Simulation summary

With ωB97M-V//ωB97X-D3(BJ), we obtain for the gas-phase ion-pair formation e⁻ + Ru(CO)4(PMe3) → Ru(CO)3(PMe3)⁻ + CO⁺ + e⁻ (remark: not checked against measurements) a thermodynamic threshold energy at 0 K of 14.54 eV.
Calculations on the Σ37 (610)[001] symmetric tilt grain boundary in fcc Rh with DFT (r2SCAN) (remark: not checked against measurements) yield a work of separation, W_sep of 3.96 J m-2.
With r2SCAN with HSE06 band edges, we obtain for As in an interstitial position (As_i) in rhombohedral YOF [R-3m, no. 166] (in the growth that favours it most, with chemical potentials relative to the elements of 0 eV for As) (remark: a lower state may be missing; the guest may have taken a host atom's site; an unsure finite-size correction; not checked against measurements) a formation energy at the VBM for charge state +5 of -5.90 eV, a formation energy at the VBM for charge state +3 of -3.38 eV and a defect formation energy at mid-gap of 6.57 eV.
With harmonic transition-state theory on RPBE//rev-vdW-DF2, we obtain for the reaction Al(C2H5)3* → Al(C2H5)2* + C2H5* on Al-terminated Al3Ti(110) precovered with 6.4 I per nm² (1.4 nm² cell) (remark: the barrier may be too high, as the path starts above the reactants' lowest state; may be too fast, as any rise to the separated fragments isn't counted) a log10 of the unblocked reaction probability per gas-surface encounter at 300 °C (no blocking by the layer) of -40.6.